DFT results

CsKOs₂F₁₂ (cesium potassium osmium fluoride) [R3̄m] | r²SCAN | mass density 4.860 g/cc | average nearest-neighbour interatomic distance 2.030 angstrom | lattice parameter a 7.796 angstrom | c-axis lattice parameter 15.20 angstrom | mean nearest-neighbour (NN) distance of cesium for a coordination number of 12 3.133 angstrom | mean nearest-neighbour (NN) distance of potassium for a coordination number of 12 2.930 angstrom